Calculated properties

Crystal & Case & Functional & Remark & Reactive adsorption energy from the gas (negative if exothermic) [eV] \\
\hline
PH3/TiC(100) adsorption system with a bare substrate & coverage 0.82 per nm², reacted: split into PH2 (on C and Ti) and H (on C), 1 P-H bond opened & r2SCAN+rVV10 & this method missed its lab check; other products may be lower & -1.57 \\
acetylacetone (enol) adsorbed on hydroxylated MgO(111), with 13.1 bridging OH per nm² & coverage 1.09 per nm², reacted: split into C5H7O2 (unbound) and H (on O), 1 O-H bond opened & RPBE-D3//r2SCAN+rVV10 & not checked against measurements; other products may be lower & -0.90 \\
MeSH adsorbed on bare monoclinic HfO2(-111) & coverage 0.76 per nm², reacted: split into CH3S (on Hf) and H (on O), 1 S-H bond opened & HSE06-D3//r2SCAN+rVV10 & not checked against measurements; other products may be lower & -1.75 \\
Si2H6-adsorbed hydroxylated bixbyite In2O3 (111) surface, 3.4 bridging OH groups/nm² & coverage 0.56 per nm², reacted: split into 2 × SiH3 (on O), 1 Si-Si bond opened & rev-vdW-DF2//r2SCAN+rVV10 & not checked against measurements; electrons probably enter the slab's conduction band, so it's sensitive to the cell and method; other products may be lower & -2.53 \\
SiHMe3 adsorbed on bare hexagonal La2O3(0001) & coverage 0.83 per nm², reacted: split into SiC3H9 (on O) and H (on La), 1 Si-H bond opened & ωB97M-V//r2SCAN+rVV10 & not checked against measurements; other products may be lower & -0.85 \\
(H3Si)3N adsorbed on pristine Ni(111) & coverage 1.20 per nm², reacted: split into Si3NH6 (on Ni) and 3 × H (on Ni), 3 Si-H bonds opened & r2SCAN+rVV10 & this method missed its lab check; other products may be lower & -5.12 \\
NO/Si(110):H, with each top-layer Si bonded to a single H & coverage 0.80 per nm², reacted: its N on 2 Si, inserted into a surface bond, and in the surface 1 Si-Si bond opened & rev-vdW-DF2//r2SCAN+rVV10 & not checked against measurements; other products may be lower & -0.81 \\
NF3 on Si0.5Ge0.5(100) whose Si–Ge dimers carry OH on Si and H on Ge, alternating sides along the row & coverage 0.82 per nm², reacted: split into NF2 (on Ge) and F (on Si), 1 F-N bond opened & r2SCAN+rVV10 & not checked against measurements; one random arrangement of the alloy; other products may be lower & -3.52 \\
SiH2Cl2 adsorbed on bare Ge(111), with adatoms and rest atoms (2×2) & coverage 0.60 per nm², reacted: split into SiH2Cl (on Ge) and Cl (on Ge), 1 Si-Cl bond opened & RPBE-D3//r2SCAN+rVV10 & the same calculation in r2SCAN+rVV10 missed its lab check; other products may be lower & -0.95 \\
WF6 on hydroxylated α-Al2O3(0001) (5.1 terminal OH, 5.1 bridging OH per nm²) & coverage 0.73 per nm², reacted: WOF6 (with O from the surface, on Al) & HSE06-D3//r2SCAN+rVV10 & not checked against measurements; other products may be lower & -1.52 \\
O3 adsorbed on GaN(10-10) with one NH2 on each top Ga and one H on each top N & coverage 1.01 per nm², reacted: split into NOH2 (with NH2 from the surface, unbound) and O2 (on Ga), 1 O-O bond opened & r2SCAN+rVV10 & not checked against measurements; other products may be lower & -1.66 \\
WF6 on non-hydrogen-terminated diamond(100)(2×1) with symmetric dimer rows & coverage 0.99 per nm², reacted: split into WF4 (on C) and 2 × F (on C), 2 W-F bonds opened & ωB97M-V//r2SCAN+rVV10 & the same calculation in r2SCAN+rVV10 missed its lab check; other products may be lower & -2.37 \\